Calculated properties

1. TaNb2C3 [C2/m]: GGA-PBEsol density of states within about 0.4 eV of the Fermi level 0.335 states/eV per atom
2. ordered Mg2PdGa0.5Al0.5 [P-6m2]: HSE03 (remark: doubtful) density of states within about 0.4 eV of the Fermi level 0.249 states/eV per atom
3. AsHf4Ir [P4/mcc], P_As center, site fraction 1/4: HSE06 density of states within about 0.4 eV of the Fermi level 0.653 states/eV per atom
4. corundum-type vanadium trioxide: r²SCAN density of states within about 0.4 eV of the Fermi level 0.479 states/eV per atom, spin polarisation near the Fermi level 99.17 %, largest spin moment on one atom 1.660 μB [experiment: ordered moment 1.2 μB (for V)]